Compound, Symmetry, Case, Method, Remark, Result
CaPb3Te4, Cmmm, -, hybrid DFT (HSE06), -, computed bandgap 1.4 eV
CsBSe3, P21/c, interstitial H, "r2SCAN+rVV10, against HSE06's band edges", -, distance of the deepest charge transition level from the closer band edge 0.92 eV; donor ionization energy ΔE_D from the conduction band edge 1.84 eV; acceptor transition level relative to the valence band maximum 0.92 eV; formation energy of interstitial H⁺ with the Fermi level at the valence band maximum 0.82 eV
IrBiO4, No. 15, -, DFT (r2SCAN), -, max. atomic moment 0.53 μB; μ_0M 0.00 T; unsigned degree of spin polarisation at E_F 0.00 %; energy by which FM order is favored over the best competing order -10 meV per magnetic atom
PdMnAs, No. 216, -, DFT (r2SCAN), -, net magnetic moment μ 1.4 μB/atom
NiCu2O4, No. 15, (001)-oriented surface, DFT (r2SCAN), may be polar, surface energy γ 1.1 J m⁻²
In4Cs2O7, No. 162, -, hybrid DFT (HSE06), -, computed bandgap 3.0 eV
Sc2GeTe4, No. 12, -, hybrid DFT (HSE06), -, computed bandgap 0.8 eV
thallium bismuth selenide, No. 166, neutral Se vacancy defect, r2SCAN+rVV10, -, total magnetic moment change ΔM upon vacancy formation 0.00 μB